Calculated properties

compound & case & method & remark & accepted H-bond length (H···acceptor, O donor) [angstrom] & vertical distance above the highest heavy atom of the adsorbate-free surface [angstrom] \\
\hline
hydroxylated ($\bar{1}$11) surface of monoclinic HfO$_2$ (2.3 terminal OH/nm², 2.3 bridging OH/nm², 2.3 H$_2$O/nm²) & Cl atom (bonded to Hf of the surface; accepting an H bond from O; Cl-surface Hf 2.60 Å) of reacted Si2Cl6 (split into Cl4Si2 (on O) and 2 × Cl (on Hf)), adsorbed at an areal density of 0.76/nm² & r2SCAN+rVV10 & other products may be lower & 2.18 & 0.7 \\